With r²SCAN+rVV10, we obtain for the (2-1-13) surface of KPb12MoS14 (R-3) a surface formation energy of 0.4 J/m^2.

Calculations on a (2 0 1̄)-oriented Ga₃Mo₃Si₂As surface (#5) with r²SCAN+rVV10 yield a surface formation energy of 1.9 J/m^2.

With r²SCAN+rVV10, we obtain for the (10-1) surface of LiSr3AlSb2Se2 (P21/c) a surface formation energy of 0.7 J/m^2.

With r2SCAN, we obtain for a (101̄1)-oriented NdBN₃H₃ surface (#176) (remark: perhaps lowered by a distortion) a surface formation energy of 0.8 J/m^2.

With r2SCAN, we obtain for a (213̄0)-oriented Al₂MnSi surface (#194) a surface formation energy of 1.5 J/m^2.

With r²SCAN+rVV10, we obtain for the (0 1 0) facet of Bi₂S₃ (bismuth(III) sulfide) (#14) a surface formation energy of 0.2 J/m^2.

With r2SCAN, we obtain for a (101̄0)-oriented W₁₈C₁₉ surface (#174) a surface formation energy of 2.9 J/m^2.

Calculations on a (1 0 0)-oriented ScZn₄Mg₁₁S₁₆ surface (#139) with PBEsol yield a surface formation energy of 0.5 J/m^2.